| Crystal | Case | Functional | Remark | Result |
|---|---|---|---|---|
| bare NiSi(010), in the setting Pnma, whose b is the shortest axis | surface Ni atom (bonded to H and 4 Si; 0.1 Å above the adsorbate-free surface's top heavy atom) beside reacted SiH2I2 (split into SiH2 (on Ni and Si), I (on Ni) and I (on Si)), coverage 0.89 per nm² | RPBE ΔSCF on r2SCAN+rVV10 geometries | its lab check passed, but had no case like this; the thin slab distorts; the surface is metastable, as it has a lower form; its calibration, in a metal, may not carry over; other products may be lower | Ni 2p3/2 XPS peak position on a Fermi-referenced binding-energy scale calibrated with one measured line 852.95 eV |
| pristine NiAl(110) | surface Ni atom (bonded to 6 Al and 4 Ni, and to Ti of the adsorbate; 0.1 Å below the adsorbate-free surface's top heavy atom; one of 2 alike) beside intact adsorbed Ti(NMe2)4, adsorbed at a surface density of 1.08 × 10¹⁴ per cm² | PBEsol ΔSCF on r2SCAN+rVV10 geometries | its lab check passed, but had no case like this | Ni 2p3/2 XPS peak position on a Fermi-referenced binding-energy scale calibrated with one measured line 852.64 eV; XPS chemical shift of Ni 2p3/2 from the substrate component -0.23 eV |